Relaxed structures from a DFT study of the ligand transfer F* + Ga(CH3)3 → CH3* + GaF(CH3)2, which hands CH3 to a top Hf atom (originally bonded to 5 F and 3 O) on fluorinated monoclinic HfO2(-111), with 18.3 F per nm²

They can include metastable forms and reference structures, such as a clean host or a free molecule. Learned potentials proposed many of the starting structures, and made any amorphous part.

A slab (C3F48GaH9Hf36O48), relaxed in r2SCAN+rVV10 with the first 48 atoms held:
145
Lattice="11.8704 0 0 -4.9449 11.0328 0 0 0 27.5" pbc="T T F"
F 9.338 1.95 6.002
F 3.736 5.632 6
F -1.868 9.308 6
F 6.496 1.331 6.55
F 0.893 5.012 6.549
F 7.156 8.689 6.55
F 2.478 2.904 6.79
F 8.741 6.584 6.793
F 3.136 10.257 6.793
F -0.059 2.375 6.91
F 6.208 6.051 6.912
F 0.603 9.726 6.913
F 7.902 3.656 7.112
F 2.297 7.333 7.113
F -3.308 11.009 7.113
F 10.588 0.273 7.436
F 4.982 3.952 7.436
F -0.624 7.63 7.437
O 4.238 0.622 7.831
Hf 9.644 2.478 7.787
O -1.368 4.301 7.831
Hf 4.039 6.155 7.787
O 4.898 7.978 7.832
Hf -1.566 9.832 7.786
Hf 6.326 0.195 8.047
Hf 0.721 3.875 8.045
Hf 6.986 7.552 8.046
Hf 3.796 2.488 8.232
Hf -1.809 6.166 8.234
Hf 4.457 9.844 8.233
F 8.348 0.873 8.5
F 2.743 4.551 8.499
F -2.862 8.229 8.502
Hf 0.484 0.349 8.714
Hf 6.749 4.027 8.713
Hf 1.143 7.705 8.713
F 1.806 2.053 8.871
O 5.873 2.157 8.941
F 8.072 5.729 8.873
O 0.267 5.835 8.941
F 2.467 9.407 8.875
O 6.533 9.512 8.942
O -0.677 2.062 9.205
O 5.588 5.74 9.205
O -0.017 9.419 9.206
O 8.494 3.226 9.455
O 2.889 6.904 9.455
O -2.716 10.583 9.456
O 3.807 2.925 10.186
O -1.785 6.572 10.168
O 4.467 10.259 10.173
O 6.59 0.217 10.476
O 1.001 3.865 10.524
O 7.275 7.571 10.464
O 0.223 0.246 10.812
O 6.48 3.929 10.826
O 0.868 7.601 10.817
Hf 5.469 1.995 11.118
Hf -0.073 5.636 11.104
Hf 6.163 9.331 11.091
O 4.879 7.781 11.228
O 4.201 0.423 11.285
Hf -0.297 2.294 11.306
O -1.392 4.09 11.343
Hf 5.974 5.997 11.285
Hf 0.361 9.673 11.294
O 9.572 1.688 11.485
Hf 8.532 3.489 11.518
O 4.038 5.367 11.527
Hf 2.932 7.146 11.519
O -1.582 9.039 11.546
Hf -2.679 10.828 11.502
Hf 8.342 0.111 11.692
Hf -2.856 7.461 11.687
Hf 2.764 3.8 11.778
O 1.849 1.827 11.995
O 8.023 5.561 11.979
O 2.372 9.221 11.983
O 1.678 5.585 12.342
O 7.189 1.874 12.372
O -3.991 9.25 12.365
O -1.174 6.52 12.614
O 5.145 10.258 12.648
O 4.463 2.893 12.717
O -0.3 2.201 13.28
O 5.975 6.251 13.353
O 0.392 10.009 13.373
O 3.439 7.591 13.543
O 8.53 3.668 13.611
O -2.385 10.951 13.652
O -3.22 7.267 13.828
O 3.021 10.967 13.846
O 2.263 3.556 13.946
F 0.829 7.399 13.952
Hf 1.355 1.71 14.074
Hf 7.686 5.439 14.103
Hf 2.125 9.083 14.093
F -0.096 4.898 14.274
Hf 7.662 1.985 14.498
F 6.317 3.718 14.518
F -4.754 10.914 14.481
F 5.513 1.335 14.569
Hf -1.183 6.761 14.571
F 6.113 8.699 14.59
Hf -3.486 9.182 14.607
Hf 5.013 10.646 14.608
Hf 4.275 3.276 14.745
O 9.594 1.538 14.81
O 3.884 5.216 14.862
Hf 1.777 5.478 14.899
O -1.453 8.717 14.882
Hf 4.795 6.995 15.029
Hf -0.737 10.633 15.04
F 3.171 1.642 15.36
F 9.331 5.544 15.453
F 3.792 9.268 15.479
F 6.574 5.961 15.72
F 0.989 9.527 15.722
F 2.587 7.153 15.779
F 0.388 2.049 15.905
F -2.636 10.495 16.037
F 0.171 6.465 16.065
F 8.412 3.143 16.214
F 7.957 8.297 16.236
F 7.326 0.904 16.268
F 1.859 4.37 16.426
F 10.578 0.078 16.522
F 4.927 3.149 16.543
Hf 10.287 2.33 16.638
F 4.711 0.227 16.907
F 4.925 7.442 16.872
F -0.951 4.049 17.078
H 2.893 9.429 17.846
Ga 6.386 0.482 18.02
H 1.24 9.003 18.291
H 6.655 2.964 18.412
C 2.039 9.728 18.453
H 9.18 0.778 18.705
C 9.776 1.693 18.658
C 6.155 2.157 18.945
H 5.098 2.407 19.014
H 10.721 1.469 19.173
H 9.277 2.485 19.222
H 2.336 9.69 19.502
H 6.575 2.07 19.948

A slab (C3F48GaH9Hf36O48), relaxed in r2SCAN+rVV10 with the first 48 atoms held:
145
Lattice="11.8704 0 0 -4.9449 11.0328 0 0 0 27.5" pbc="T T F"
F 9.338 1.95 6.002
F 3.736 5.632 6
F -1.868 9.308 6
F 6.496 1.331 6.55
F 0.893 5.012 6.549
F 7.156 8.689 6.55
F 2.478 2.904 6.79
F 8.741 6.584 6.793
F 3.136 10.257 6.793
F -0.059 2.375 6.91
F 6.208 6.051 6.912
F 0.603 9.726 6.913
F 7.902 3.656 7.112
F 2.297 7.333 7.113
F -3.308 11.009 7.113
F 10.588 0.273 7.436
F 4.982 3.952 7.436
F -0.624 7.63 7.437
O 4.238 0.622 7.831
Hf 9.644 2.478 7.787
O -1.368 4.301 7.831
Hf 4.039 6.155 7.787
O 4.898 7.978 7.832
Hf -1.566 9.832 7.786
Hf 6.326 0.195 8.047
Hf 0.721 3.875 8.045
Hf 6.986 7.552 8.046
Hf 3.796 2.488 8.232
Hf -1.809 6.166 8.234
Hf 4.457 9.844 8.233
F 8.348 0.873 8.5
F 2.743 4.551 8.499
F -2.862 8.229 8.502
Hf 0.484 0.349 8.714
Hf 6.749 4.027 8.713
Hf 1.143 7.705 8.713
F 1.806 2.053 8.871
O 5.873 2.157 8.941
F 8.072 5.729 8.873
O 0.267 5.835 8.941
F 2.467 9.407 8.875
O 6.533 9.512 8.942
O -0.677 2.062 9.205
O 5.588 5.74 9.205
O -0.017 9.419 9.206
O 8.494 3.226 9.455
O 2.889 6.904 9.455
O -2.716 10.583 9.456
O 3.818 2.909 10.168
O -1.795 6.596 10.172
O 4.475 10.271 10.186
O 6.618 0.204 10.509
O 0.998 3.886 10.478
O 7.263 7.568 10.504
O 0.21 0.253 10.824
O 6.48 3.926 10.816
O 0.873 7.609 10.817
Hf 5.505 1.974 11.108
Hf -0.115 5.655 11.102
Hf 6.155 9.343 11.133
O -1.411 4.102 11.235
O 4.206 0.425 11.264
Hf -0.287 2.327 11.299
Hf 5.975 5.996 11.278
O 4.865 7.774 11.274
Hf 0.375 9.681 11.297
Hf 8.534 3.476 11.505
O 4.021 5.36 11.508
Hf 2.923 7.14 11.486
O -1.568 9.047 11.54
Hf -2.678 10.829 11.515
O 9.639 1.689 11.561
Hf 2.763 3.794 11.702
Hf -2.841 7.482 11.729
Hf 8.386 0.11 11.758
O 1.771 1.856 11.97
O 8.009 5.532 11.99
O 2.433 9.187 11.995
O 1.625 5.572 12.342
O 7.249 1.9 12.366
O -3.947 9.267 12.356
O 4.458 2.87 12.645
O -1.159 6.52 12.66
O 5.079 10.18 12.701
O -0.209 2.708 13.327
O 5.967 6.22 13.344
O 0.44 9.992 13.339
O 2.594 0.057 13.631
O 8.849 3.733 13.599
O 3.242 7.284 13.579
O -3.249 7.28 13.842
F 0.126 0.147 13.883
O 2.393 3.639 13.85
O 3.042 10.956 13.919
Hf 1.467 1.801 14.056
F 6.411 3.708 14.145
Hf 7.721 5.443 14.078
F 0.797 7.393 14.108
Hf 2.128 9.11 14.06
F 5.481 1.324 14.424
F 6.243 8.544 14.352
F -0.096 5.01 14.501
Hf 7.632 1.913 14.614
Hf 2.011 5.613 14.598
Hf 4.4 3.282 14.654
Hf -1.229 6.98 14.658
Hf -3.591 9.299 14.685
Hf 5.171 10.661 14.737
O 9.68 1.535 14.802
O -1.521 8.896 14.76
O 4.04 5.197 14.932
Hf 4.861 7.006 14.984
Hf -1.415 3.377 15.075
F 3.971 8.997 15.126
Hf -0.719 10.716 15.088
F 3.17 1.806 15.389
F -2.418 5.449 15.383
F 0.335 2.159 15.683
F 6.593 5.955 15.707
F 1.042 9.555 15.693
F 8.32 3.359 15.901
F 2.705 7.072 15.896
F 6.782 10.182 15.939
F -2.703 10.647 15.983
F 7.228 1.015 16.224
F 1.767 4.6 16.202
F -3.557 8.078 16.188
F 5.33 3.119 16.322
F -0.256 6.814 16.313
F 4.534 10.673 16.701
F 5.147 7.721 16.842
F 4.573 0.169 16.877
C -1.168 3.671 17.23
H -0.147 3.941 17.506
H 10.491 2.692 17.684
H -1.866 4.387 17.667
H 2.362 8.298 17.862
Ga 4.667 9.302 18.17
H 7.126 8.905 18.401
H 2.272 9.963 18.454
C 2.803 9.014 18.552
H 6.754 10.604 18.717
C 6.429 9.58 18.897
H 2.672 8.64 19.568
H 6.442 9.387 19.969

A slab (CF47H3Hf36O48), relaxed in r2SCAN+rVV10 with the first 48 atoms held:
135
Lattice="11.8704 0 0 -4.9449 11.0328 0 0 0 27.5" pbc="T T F"
F 9.338 1.95 6.002
F 3.736 5.632 6
F -1.868 9.308 6
F 6.496 1.331 6.55
F 0.893 5.012 6.549
F 7.156 8.689 6.55
F 2.478 2.904 6.79
F 8.741 6.584 6.793
F 3.136 10.257 6.793
F -0.059 2.375 6.91
F 6.208 6.051 6.912
F 0.603 9.726 6.913
F 7.902 3.656 7.112
F 2.297 7.333 7.113
F -3.308 11.009 7.113
F 10.588 0.273 7.436
F 4.982 3.952 7.436
F -0.624 7.63 7.437
O 4.238 0.622 7.831
Hf 9.644 2.478 7.787
O -1.368 4.301 7.831
Hf 4.039 6.155 7.787
O 4.898 7.978 7.832
Hf -1.566 9.832 7.786
Hf 6.326 0.195 8.047
Hf 0.721 3.875 8.045
Hf 6.986 7.552 8.046
Hf 3.796 2.488 8.232
Hf -1.809 6.166 8.234
Hf 4.457 9.844 8.233
F 8.348 0.873 8.5
F 2.743 4.551 8.499
F -2.862 8.229 8.502
Hf 0.484 0.349 8.714
Hf 6.749 4.027 8.713
Hf 1.143 7.705 8.713
F 1.806 2.053 8.871
O 5.873 2.157 8.941
F 8.072 5.729 8.873
O 0.267 5.835 8.941
F 2.467 9.407 8.875
O 6.533 9.512 8.942
O -0.677 2.062 9.205
O 5.588 5.74 9.205
O -0.017 9.419 9.206
O 8.494 3.226 9.455
O 2.889 6.904 9.455
O -2.716 10.583 9.456
O 3.807 2.927 10.193
O -1.782 6.57 10.169
O 4.471 10.27 10.167
O 6.589 0.22 10.475
O 1.012 3.868 10.542
O 7.275 7.566 10.455
O 0.221 0.247 10.816
O 6.481 3.932 10.82
O 0.87 7.599 10.822
Hf 5.458 1.995 11.114
Hf -0.064 5.64 11.112
Hf 6.169 9.324 11.083
O 4.876 7.78 11.211
O 4.198 0.42 11.273
Hf -0.284 2.292 11.318
O -1.387 4.092 11.331
Hf 5.97 5.998 11.279
Hf 0.359 9.677 11.307
O 9.577 1.692 11.506
Hf 8.545 3.5 11.488
O 4.041 5.361 11.536
Hf 2.934 7.145 11.526
Hf -2.681 10.831 11.513
O -1.581 9.038 11.553
Hf 8.343 0.1 11.675
Hf -2.851 7.465 11.683
Hf 2.77 3.792 11.805
O 1.852 1.827 12.001
O 8.021 5.558 11.974
O 2.375 9.229 11.974
O 7.203 1.892 12.339
O 1.683 5.583 12.359
O -3.999 9.239 12.352
O -1.175 6.521 12.621
O 5.123 10.238 12.632
O 4.486 2.856 12.748
O -0.282 2.22 13.29
O 5.97 6.271 13.341
O 0.404 10.032 13.382
O 3.437 7.605 13.538
O 8.567 3.68 13.615
O -2.408 10.944 13.641
O -3.216 7.272 13.82
O 3.013 10.985 13.869
O 2.278 3.541 13.963
F 0.815 7.406 13.97
Hf 1.365 1.695 14.096
Hf 7.676 5.472 14.085
Hf 2.105 9.088 14.093
F -0.105 4.896 14.266
Hf 7.709 2.031 14.386
F -4.785 10.912 14.422
F 6.34 3.745 14.498
Hf -1.191 6.762 14.586
F 6.102 8.692 14.577
Hf -3.496 9.192 14.602
Hf 5.01 10.608 14.589
F 5.711 1.349 14.791
O 9.599 1.504 14.83
Hf 4.311 3.287 14.788
O 3.88 5.216 14.847
Hf 1.766 5.456 14.909
O -1.466 8.714 14.93
Hf 4.776 6.998 15.038
Hf -0.741 10.623 15.133
F 3.234 1.626 15.322
F 9.306 5.527 15.445
F 3.779 9.262 15.483
F 6.567 5.972 15.705
F 1.057 9.568 15.746
F 2.586 7.128 15.775
F 0.378 2.007 15.935
F -2.748 10.542 15.998
F 0.161 6.434 16.072
F 7.94 8.286 16.217
F 8.187 2.715 16.331
F 1.842 4.34 16.429
F 10.594 0 16.505
F 4.924 3.236 16.588
Hf 10.278 2.215 16.685
F 4.548 0.091 16.924
F 4.923 7.442 16.872
F -1.123 4.002 17.032
H 9.123 0.706 18.73
C 9.794 1.568 18.691
H 10.724 1.27 19.195
H 9.352 2.387 19.268
